Simulation summary

With r²SCAN, we obtain for a freestanding (110) thin film (t = 2.39 nm) of ScAl in Pm-3m (10-layer slab) a relaxed interlayer distance between layers 1 and 2 from the top of 2.402 Å, a relaxed interlayer distance between layers 2 and 3 from the top of 2.439 Å and a relaxed interlayer distance between layers 3 and 4 from the top of 2.365 Å.
Calculations on a freestanding (0001) thin film (t = 3.94 nm) of Ti in P63/mmc (17-layer slab) with r²SCAN (remark: magnetic here, unlike the bulk, perhaps spuriously) yield a relaxed interlayer distance between layers 1 and 2 from the top of 2.202 Å, a relaxed interlayer distance between layers 2 and 3 from the top of 2.410 Å and a relaxed interlayer distance between layers 3 and 4 from the top of 2.290 Å.
Calculations on a freestanding (10-10) thin film (t = 1.17 nm) of Pt2Al3 in P-3m1 (10-layer slab, Al-terminated on both sides) with r²SCAN yield a relaxed interlayer distance between layers 1 and 2 from the top of 1.190 Å, a relaxed interlayer distance between layers 2 and 3 from the top of 1.211 Å and a relaxed interlayer distance between layers 3 and 4 from the top of 1.151 Å.
Calculations on a free-standing 0.57 nm thick (001) film of TaP in I41md (4 atomic layers, unlike faces with the top one Ta-terminated, with 9 O atoms/nm² adsorbed in an ordered layer on the top face) with r²SCAN yield a relaxed interlayer distance between layers 1 and 2 from the top of 1.176 Å, a relaxed interlayer distance between layers 2 and 3 from the top of 1.838 Å and a relaxed interlayer distance between layers 3 and 4 from the top of 0.997 Å.